Crystal  Case  Method  Remark  Surface work function in the presence of the adsorbate [eV]
bare W(110)  reacted TiI4 (split into I3Ti (on W) and I (on W)), coverage 0.88 per nm²  r²SCAN on r²SCAN+rVV10 geometries  other products may be lower  3.90
bare Rh(111)  adsorbed product of the step Co(C5H5)(CO)* → Co(C5H5)* + CO* (earlier: CoCp(CO)2 dissociates at its bond to CO), coverage 1.01 per nm²  r²SCAN on r²SCAN+rVV10 geometries  may be in another magnetic state; the product may have lower forms  4.96